aqueous cleavage of the Si-Cl bond of Si(OSiH3)2(OH)-Cl (a cluster model of SiO2 with leftover Cl) by water, 3 additional explicit water molecules, pure water, associative mechanism
functional: r2SCAN-D4/SMD//B3LYP-D4
remark: this method missed its lab check
Gibbs free energy of association of the separated reactants into the reactant complex at 25 °C: 8.0 kJ mol⁻¹
G<sub>rel</sub> of the 1st TS (forming Si–O bond, 25 °C, zero at separated reactants): 42.2 kJ mol⁻¹
Gibbs energy of the addition intermediate at 25 °C measured from the isolated reactants: 23.3 kJ mol⁻¹
free energy of the second transition state (Si–Cl bond breaking and 2 hydrogen transfers) with respect to the isolated reactants at 25 °C: 23.2 kJ mol⁻¹
product-complex free energy at 25 °C, referenced to the free reactants: -34.4 kJ mol⁻¹

Si-C bond breaking in the Si(OH)<sub>3</sub>-CH<sub>2</sub>SiH<sub>3</sub> model cluster for SiC or SiCO (etchant: HF, solvent: water), 1 further explicit water, etchant at 1 mol/L, dissociative path
functional: r2SCAN-D4/SMD//B3LYP-D4
remark: this method missed its lab check
Gibbs free energy of association of the separated reactants into the reactant complex at 25 °C: 15.2 kJ mol⁻¹
Gibbs energy of the first transition state relative to the separated reactants (Si-C breaks and 2 H transfers, 25 °C): 144.1 kJ/mol
G<sub>INT</sub> − ΣG(isolated reactants) at 25 °C for the bond-broken intermediate with the vacated site unoccupied: 104.2 kJ mol⁻¹
ΔG‡ of TS2 measured from the separated reactants at 25 °C (Si–F formation with 2 H transfers): 133.3 kJ mol⁻¹
product-complex free energy at 25 °C, referenced to the free reactants: -85.5 kJ mol⁻¹